When orthorhombic NaAlS₂ (Pbca) is calculated with HSE06, the theoretical least direct gap is 4.73 eV.